hybrid DFT (HSE06) predicts that a beryllium substitutional on aluminum (Be_{Al}) in wurtzite aluminum nitride [P6₃mc, No. 186] (charge 0, spin 1/2, about C3v symmetry, nucleus: Be with 3 N at 1.72 Å, part of the defect, 2.57 Å from the atom with the most spin) has an isotropic hyperfine coupling constant for ⁹Be of 1.30 MHz, a ⁹Be dipolar HFC constant A_dip (A∥ = A_iso + 2A_dip) of -0.59 MHz, a ⁹Be nuclear quadrupolar coupling constant CQ of 2.00 MHz, an electric field gradient asymmetry parameter of 0.00, a local spin population from Voronoi analysis of 0.007 electrons and a spin-up minus spin-down s occupation in the atom's PAW sphere of -0.001 electrons.

hybrid DFT (HSE06) gives B on C's site next to Be on Si's site in 4H-SiC [P63mc] (4H polytype, charge -2, spin 1/2, on the hexagonal site of Si and the quasi-cubic site of C, about Cs symmetry, nucleus: Be with 3 C at 1.85 Å and 1 B at 2.12 Å, part of the defect, 2.12 Å from the atom with the most spin) an isotropic hyperfine coupling constant for ⁹Be of -6.54 MHz, a ⁹Be dipolar HFC constant A_dip (A∥ = A_iso + 2A_dip) of -3.39 MHz, a ⁹Be nuclear quadrupolar coupling constant CQ of 1.11 MHz, an electric field gradient asymmetry parameter of 0.02, a local spin population from Voronoi analysis of 0.167 electrons and a spin-up minus spin-down s occupation in the atom's PAW sphere of 0.006 electrons.